Simulation summary

Q: What does DFT-PBEsol give for the band of the wag of BH2 bonded to B and N (the lower in wavenumber of 2 such; 2 modes per cell) at the reacting site after the step N-H* + B2H6 → N-B2H5* + H2 on β-Si3N4(0001) with NH2 and NH coverages of 6.0 and 6.0 nm⁻² (1.5 nm² cell) (remark: not checked against measurements; the product may have lower forms; rough, from few k-points)?
A: The infrared intensity (per cell, summed over both in-plane directions) is 200 km/mol.

Task: estimate the harmonic transition-state theory on RPBE//rev-vdW-DF2 result for the dissociation of adsorbed HCHO into adsorbed HCO and H on Cl-precovered Mo(110) (8.9 Cl atoms per nm²) (1.12 nm² cell) (remark: the layer rearranges into a higher form than its reference, and a lower one may exist; any barrier to entering the layer is left out).
Answer: log10 of the reaction probability per collision from the gas (300 °C, if the layer doesn't block it) -15.4

Task: estimate the DFT-HSE06 result for a Ti–Zn defect pair (Ti_Al–Zn_Al) in wurtzite AlN (P6_3mc) (in its lowest form at each charge) (remark: its two charges lie on unlike sites or axes; not checked against measurements).
Answer: transition level above valence band (0/-1) 4.09 eV, pressure coefficient of the transition level's height above the valence band (0/-1) 15 meV/GPa and pressure coefficient of the transition level's depth below the conduction band (0/-1) 28 meV/GPa

Q: What does ωB97M-V/SMD//B3LYP-D4 give for transition state 2 of the Al(OH)2(H2O)-PH2 + OH⁻ reaction in aqueous solution (Al–P scission, cluster model of AlP) (3 further explicit waters, etchant at 1 mol/L, hydrolysis; at this point: H transfer)?
A: The intrinsic atomic orbital charge on the central Al is 1.54 e and the intrinsic atomic orbital charge on the leaving P is -0.56 e.